Simulation summary

* the gas-phase reaction BI2 → BI + I: a collision-limit estimate on PBE0-D3(BJ) (remark: not checked against measurements) log10 of an upper bound on the high-pressure rate constant in s⁻¹ (200 °C) -10.9, log10 of an upper bound on the high-pressure rate constant in s⁻¹ (300 °C) -6.4, log10 of an upper bound on the high-pressure rate constant in s⁻¹ (400 °C) -3.2
* the reaction Al(CH3)3Br* + ScBr2* → Al(CH3)2Br* + Sc(CH3)Br2* on Al/Sc-terminated Al3Sc(111): harmonic transition-state theory on RPBE//rev-vdW-DF2 (remark: an adsorbate has partly split; the saddle is only one stage's, and another may be higher; DFT didn't follow the whole path) log10 of the forward rate constant in s⁻¹ (200 °C, per site at unit coverages) 8.9, log10 of the forward rate constant in s⁻¹ (300 °C, per site at unit coverages) 9.5, log10 of the forward rate constant in s⁻¹ (400 °C, per site at unit coverages) 9.9
* a-InGaZnO4 (cooling rate 270 K/ps), O atom (bonded to 3 In and 1 Ga at 1.87 to 2.38 Å), quenched structure 7, no defects: r²SCAN with semicore states (remark: such values missed their lab check; a learned potential made the glass) quadrupole coupling C_Q of ¹⁷O 2.89 MHz
* RhF5* → RhF4* + F* on Rh(111): optB88-vdW//rev-vdW-DF2 (remark: this method puts whole depositions too far uphill) reaction energy (each species adsorbed separately) -0.74 eV
* H-passivated Si(100)-(2×1), each dimer atom bonded to one H, reaction Si-H* + AlCl3 → Si-AlCl2* + HCl (ligand exchange on a hydrogen-ended surface), surface supercell of 1.18 nm²: transition-state theory on rev-vdW-DF2//r²SCAN+rVV10 (remark: not checked against measurements; the products lie above the transition state) log10 of the rate of crossing the barrier in s⁻¹ (from the gas at 1 Torr, per free site, 100 °C) -8.1, log10 of the rate of crossing the barrier in s⁻¹ (from the gas at 1 Torr, per free site, 200 °C) -6.0, log10 of the rate of crossing the barrier in s⁻¹ (from the gas at 1 Torr, per free site, 300 °C) -4.6, log10 of the rate of crossing the barrier in s⁻¹ (from the gas at 1 Torr, per free site, 400 °C) -3.5, log10 of the rate constant of crossing the barrier in s⁻¹ (from the adsorbed state, 100 °C) -5.2, log10 of the rate constant of crossing the barrier in s⁻¹ (from the adsorbed state, 200 °C) -1.4
* polar orthorhombic Hf0.5Zr0.5O2 (space group 29) with cation-site Be at 3.12% and compensating O vacancies on 1.56% of the O sublattice, (001) film, in-plane biaxial strain 0%, a single quasi-random Zr16Hf15BeO63 configuration: LDA (remark: not checked against measurements) mean static permittivity (at fixed strain) 22.5, static permittivity normal to the film (at fixed strain) 23.7, mean optical permittivity 5.23, static permittivity along the long axis a (at fixed strain) 19.5, static permittivity along b (at fixed strain) 24.4, static permittivity along the polar axis c (at fixed strain) 23.7
* SiCH2CHCH2 adsorbed on Si-terminated MnP-type RhSi(011) (axes b < a < c): rev-vdW-DF2 net Bader charge on the adsorbate -0.01 e, work function change on adsorption (one adsorbate per 1.58 nm²) -0.47 eV, highest harmonic wavenumber of the adsorbate 3083 cm-1
* zirconia [Pca21], indium incorporated on the zirconium sublattice (In_Zr): HSE (remark: the host's gap may be too narrow; not checked against measurements) transition level above valence band (+1/-1) 0.94 eV, transition level below conduction band (+1/-1) 4.59 eV
* HfZrO4 [P-1], Cr on Hf's site, an ordered alloy: r²SCAN with HSE06 band edges (remark: a further charge may be stable; this method missed its lab check) highest stable charge 2 e, lowest stable charge -2 e
* polar Pca2₁ ZrO2 with cation-site fractions of 6.25% Ba and 6.25% W, zero stress, single Zr28Ba2W2O64 SQS, single domain, axis 1 ∥ long axis, axis 3 ∥ P (fluorite reference): LDA (remark: not checked against measurements; functionals disagree widely) piezoelectric constant d33,f of a clamped film (along c) -8.15 pm/V
* aqueous [Fe(CN)6]⁴⁻, octahedral, singlet, ligand bound by 6 C; ligand, in any protonation state: cyanide: B3LYP-D4/C-PCM with no outer waters highest harmonic wavenumber 2180 cm-1
* pristine Ru(0001), bis(ethylcyclopentadienyl)ruthenium adsorbed on a full inhibitor layer of pentanenitrile (bound by BuCN → C5H8N* + ½ H2; 2.5 per nm²), supercell area of 1.57 nm²: optB88-vdW//r²SCAN+rVV10 (remark: not checked against measurements) molecular adsorption energy (negative if bound) -1.06 eV
* Cd interstitial in carbon-doped oxide (SiCOH) with CH3:Si = 2:3, defect charge 0, ensemble average over cells: PBEsol on r²SCAN geometries (remark: not checked against measurements; the glass is a bond-switching model) barrier to migrate 10 Å from its lowest site 0.47 eV
* zinc-blende Ge0.5Si0.5 [F-43m], hydrogen in an interstitial position (H_i): r²SCAN Bader charge of the H atom (defect charge +1) -0.64 e, Bader charge of the H atom (defect charge -1) -0.66 e
* gas-phase dissociation GaH2(NMe2) → GaH(NMe2) + H: PBE0-D3(BJ)//ωB97X-D3(BJ) (remark: not checked against measurements) bond dissociation energy at 0 K 3.34 eV
* bare (100) face of TiN, (2,4-dimethylpentadienyl)(ethylcyclopentadienyl)ruthenium adsorbed on a full inhibitor layer of trimethoxy(propyl)silane (bound by Si(nPr)(OMe)3 → SiC5H13O2* + CH3O*; 1.7 per nm²), less one molecule per cell,, supercell area of 1.78 nm²: rev-vdW-DF2//r²SCAN+rVV10 (remark: not checked against measurements; its electronic state is in doubt) molecular adsorption energy (negative if bound) -0.83 eV